formula & space group & system & theory & electron affinity [eV] \\
\hline
cubic NiK$_2$F$_6$(110) & Fm-3m, #225 & film 11.4 angstroms in thickness & HSE06 hybrid DFT & 5.65 \\
monoclinic GaIn$_5$P$_6$(100) & C2, #5 & film 18.5 angstroms in thickness & r2SCAN meta-GGA & 3.97 \\